DFT results

| Formula | Case | Functional | Remark | Breaking O-H bond distance at the TS [Å] | Modulus of the imaginary harmonic frequency of the transition structure on a rigid slab [cm-1] | q_ads(TS), net Bader charge [e] | ZPE difference between transition state and initial state [eV] |
|---|---|---|---|---|---|---|---|
| the reaction CH3CH(CH3)OH* → CH3CH(CH3)O* + H* on Ir(111) precovered with 3.1 acac per nm² | 1.61 nm² cell, acac: acetylacetonate | rev-vdW-DF2 | the layer has a lower arrangement that the search missed; the search may have missed a lower arrangement of the layer | 1.39 | 1333 | -0.13 | -0.20 |